Computed values

At the r²SCAN level, tetragonal Fe3Rh12Zn [P4/mmm] shows a nearest neighbours (Fe–Rh) of 2.64 Å, a nearest neighbours (Rh–Rh) of 2.66 Å and a nearest neighbours (Rh–Zn) of 2.67 Å.
According to r2SCAN+rVV10, orthorhombic C8H7BF3K [Pca21] has a volume of 11.3 Å³/atom.